DFT results

Calculations on MgZn5STe4Se in Pm, no. 6 with r²SCAN yield an electron band mass of 0.16 mₑ.

With SCAN, we obtain for ordered SnS0.25Se1.75 in Cm, no. 8 (remark: doubtful) an electron band mass of 0.34 mₑ.

With r²SCAN, we obtain for Cu4P4As3N5 in P1, no. 1 an electron band mass of 0.34 mₑ.

With HISS+SOC, we obtain for CaThI6 in C2/m, no. 12 an electron band mass of 0.71 mₑ.

With GGA-PBEsol, we obtain for MgCd3Zn2Te2Se4 in Cm, no. 8 an electron band mass of 0.09 mₑ.

With HSE, we obtain for ordered Hg0.5Zn0.5S in Pmn2_1, no. 31 an electron band mass of 0.14 mₑ.

With r²SCAN, we obtain for Be2Cu4SnGeS8 in C2, no. 5 (remark: doubtful) an electron band mass of 0.27 mₑ.

With r²SCAN, we obtain for Ag2CrGaF8 in Cmmm, no. 65 an electron band mass of 0.58 mₑ.